First-principles data

According to r2SCAN+rVV10, CuSeO<sub>4</sub>·5H<sub>2</sub>O (P-1, #2) has a conduction-band effective mass at 11° to the b direction of 17 mₑ. According to r2SCAN+U+rVV10, MnPO<sub>3</sub>F·2H<sub>2</sub>O (P-1, #2) has an electron effective mass at 26° from [1−1−1] of 0.50 mₑ and an electron effective mass perpendicular to that direction of 0.49 mₑ.